Computed values

crystal & symmetry & case & method & min. optical phonon freq. at Γ (imag. as negative) [1/cm] \\
\hline
lanthanum aluminum germanide (LaAl2Ge2) & P-3m1 & +0.75% equibiaxial strain in (0001) & PBEsol & 99.38 \\